Calculated properties

Within LAK with a full core hole on r²SCAN geometries, an O atom (neighbours In at 2.14 Å (which has 5 O), In at 2.15 Å (6 O), In at 2.21 Å (5 O), In at 2.38 Å (6 O); 2.42 Å from the defect) at an O vacancy (charge 0; the missing O was bonded to 4 In; nearest metals In at 2.0 Å, In at 2.2 Å, In at 2.5 Å, In at 2.5 Å and In at 3.4 Å) in amorphous In2O3 (1 eV broadening, energy scale calibrated to ZnO's measured peak) (remark: such values missed their lab check; a learned potential made the glass; it may ionize in a larger cell) is found to have an O K-edge XANES onset energy at σ = 0.25 Mb of 530.62 eV, an O K-edge XAS intensity-weighted average energy (IWAE, 528–548 eV) of 538.20 eV, an energy of the 1st of 3 peaks in the oxygen K-edge X-ray absorption spectrum of 533.5 eV, an energy of the 2nd of 3 maxima in the oxygen K-edge X-ray absorption spectrum of 535.5 eV and an O K-edge XAS peak energy E_peak (3rd of 3) of 539.3 eV.

An O atom (neighbours Zn at 2.00 Å (which has 4 O), In at 2.06 Å (4 O), In at 2.18 Å (6 O), In at 2.33 Å (6 O); 3.22 Å from the defect) at an O vacancy (charge 0; the missing O was bonded to 3 In and 1 Zn; nearest metals In at 1.8 Å, Zn at 2.4 Å, In at 2.6 Å, In at 2.7 Å and In at 3.0 Å) in amorphous In-Zn oxide (In:Zn = 5:1) (1 eV broadening, energy scale calibrated to ZnO's measured peak) was studied in LAK with a full core hole on r²SCAN geometries (remark: such values missed their lab check; a learned potential made the glass; it may ionize in a larger cell), where its O K-edge XANES onset energy at σ = 0.25 Mb equals 531.28 eV, its O K-edge XAS intensity-weighted average energy (IWAE, 528–548 eV) equals 538.49 eV, its energy of the 1st of 3 peaks in the oxygen K-edge X-ray absorption spectrum equals 533.2 eV, its energy of the 2nd of 3 maxima in the oxygen K-edge X-ray absorption spectrum equals 539.1 eV and its O K-edge XAS peak energy E_peak (3rd of 3) equals 542.8 eV.